[harmonic transition-state theory on RPBE//rev-vdW-DF2] reaction Ru(CH2CHCHCH)(PhEt)* → Ru(PhEt)* + CH2CHCHCH* on Ru(10-15), PhEt: ethylbenzene: log10 k_fwd (s⁻¹) at 200 °C = 9.4, log10 k_fwd (s⁻¹) at 300 °C = 10.1, log10 k_fwd (s⁻¹) at 400 °C = 10.5, log10 of the reverse rate constant in s⁻¹ at 300 °C, per site at unit coverages = 8.8
[harmonic transition-state theory on r2SCAN+rVV10//rev-vdW-DF2] reaction MoCp(CO)(NO)* → MoCp(NO)* + CO* on Mo(110) (remark: the same calculation in rev-vdW-DF2 missed its lab check on barriers): log10 k_fwd (s⁻¹) at 200 °C = 2.4, log10 k_fwd (s⁻¹) at 300 °C = 4.3, log10 k_fwd (s⁻¹) at 400 °C = 5.7, log10 of the reverse rate constant in s⁻¹ at 300 °C, per site at unit coverages = 10.5